Computed values

| crystal | symmetry | method | remark | electron effective mass [m₀] |
|---|---|---|---|---|
| AuAgS4 | P2/c | DFT-PBEsol | doubtful: the gap is so narrow that the bands may be inverted | 0.26 |
| Hg2PI2 | P-1 | r²SCAN+D3(BJ) | doubtful | 0.53 |
| HgZn3Te4 | P3m1 | DFT-PBEsol | - | 0.05 |
| Cd6S3Se2Te | R3m | DFT-r2SCAN | - | 0.11 |